Computed values

compound	symmetry	theory	result
Ca4S5Sr	C2/m	r2SCAN	nearest neighbours (Ca–S) 2.82 Å; nearest neighbours (Sr–S) 2.94 Å
CoPt3Se8	R-3m	r2SCAN+rVV10	nearest neighbours (Co–Se) 2.39 Å; nearest neighbours (Pt–Se) 2.49 Å
ScZr2Ru5Si2	P4/mbm	r2SCAN	nearest neighbours (Ru–Si) 2.33 Å; nearest neighbours (Sc–Ru) 2.73 Å; nearest neighbours (Zr–Si) 2.76 Å
orthorhombic As2O5	-	r2SCAN	nearest neighbours (As–O) 1.68 Å
FrWCl6	C2/c	r2SCAN+U+rVV10	nearest neighbours (W–Cl) 2.33 Å; nearest neighbours (Fr–Cl) 3.58 Å
C3I10Pr7	P-1	r2SCAN+rVV10	nearest neighbours (C–C) 1.39 Å; nearest neighbours (Pr–C) 2.32 Å; nearest neighbours (Pr–I) 3.13 Å
Mg3Pt2Zn	Pnma	r2SCAN	nearest neighbours (Pt–Zn) 2.48 Å; nearest neighbours (Mg–Pt) 2.73 Å; nearest neighbours (Mg–Zn) 2.74 Å
CsAgTiTe3	P21/m	r2SCAN+rVV10	nearest neighbours (Ti–Te) 2.71 Å; nearest neighbours (Ag–Te) 2.75 Å; nearest neighbours (Cs–Te) 3.76 Å
CoFeScZr	P4mm	r2SCAN	nearest neighbours (Zr–Fe) 2.70 Å; nearest neighbours (Zr–Co) 2.74 Å; nearest neighbours (Sc–Co) 2.77 Å
ClF5NRe	P2_1/m	r2SCAN+rVV10	nearest neighbours (N–Cl) 1.57 Å; nearest neighbours (Re–N) 1.73 Å; nearest neighbours (Re–F) 1.85 Å
CoMg6O8Zn	P4/mmm	r2SCAN+U	nearest neighbours (Co–O) 2.11 Å; nearest neighbours (Mg–O) 2.11 Å; nearest neighbours (Zn–O) 2.11 Å
CuFe4Mo	F-43m	r2SCAN	nearest neighbours (Fe–Fe) 2.34 Å; nearest neighbours (Fe–Cu) 2.75 Å; nearest neighbours (Mo–Fe) 2.76 Å
CuGe2Nd	Cmcm	r2SCAN	nearest neighbours (Cu–Ge) 2.36 Å; nearest neighbours (Nd–Ge) 3.19 Å
Ga9Sr5	R-3m	r2SCAN	nearest neighbours (Ga–Ga) 2.64 Å; nearest neighbours (Sr–Ga) 3.21 Å
YPdSn3	Cmmm	r2SCAN	nearest neighbours (Pd–Sn) 2.53 Å; nearest neighbours (Y–Sn) 3.41 Å
Br6PbRb2Sr	P2_1/c	r2SCAN+rVV10	nearest neighbours (Pb–Br) 3.00 Å; nearest neighbours (Sr–Br) 3.00 Å; nearest neighbours (Rb–Br) 3.39 Å